Simulation summary

monoclinic SSe2 (C2, no. 5), temperature: 600, bands: hse06, carriers: electrons, doping: 19 by strained cells' stresses (r2SCAN+rVV10) -> longitudinal elastic modulus (AMSET input) 33 GPa